Calculated properties

DFT-r2SCAN gives an O atom (bonded to 2 In and 1 Ga at 1.85 to 2.16 Å) in In-Ga-Zn oxide (amorphous, 2:3:1 metal atomic ratio) (quenched structure 8, no defects) (remark: such values missed their lab check; a learned potential made the glass) a quadrupole coupling C_Q of ¹⁷O of 4.81 MHz and a field-gradient asymmetry η of 0.10. HSE06 on r²SCAN geometries gives an O atom (bonded to 1 In, 2 Ga and 1 Zn; to 1 In, 1 Ga and 1 Zn without the defect; 3.60 Å from the defect) at an O vacancy holding one H (charge +1; as H on metal; the missing O was bonded to 2 Ga and 2 Zn; nearest metals Zn at 1.7 Å, Ga at 1.9 Å, Ga at 2.3 Å, Zn at 2.4 Å and Ga at 3.4 Å) in amorphous In-Ga-Zn oxide (In:Ga:Zn = 1:3:2) (remark: such values missed their lab check; a learned potential made the glass) a quadrupole coupling C_Q of ¹⁷O of -2.98 MHz. LAK on r²SCAN geometries gives an O atom (bonded to 1 In and 2 Ga; 1.90 Å from the defect) at interstitial H (charge +1; as a hydroxyl; nearest metals Ga at 2.4 Å, Ga at 2.5 Å, Ga at 2.5 Å, Ga at 2.6 Å and In at 3.2 Å) in amorphous indium gallium oxide with an atomic In:Ga ratio of 1:1 (remark: such values missed their lab check; a learned potential made the glass) a quadrupole coupling C_Q of ¹⁷O of 4.11 MHz. LAK on r²SCAN geometries predicts that an O atom (bonded to 1 In, 1 Ga and 1 Zn; 2.56 Å from the defect) at interstitial H (charge -1; as a hydroxyl; nearest metals Zn at 2.5 Å, Zn at 2.6 Å, In at 2.7 Å, In at 2.8 Å and In at 3.1 Å) in In-Ga-Zn oxide (amorphous, 1:3:6 metal atomic ratio) (remark: such values missed their lab check; a learned potential made the glass; metals trap two of the electrons, and in HSE06 such forms are almost never as stable as charge +1) has a quadrupole coupling C_Q of ¹⁷O of 5.91 MHz.